Simulation summary

crystal; space group; theory; mean distance from O to its 4 nearest neighbours [Å]
Y4O; C2/c; r2SCAN; 2.194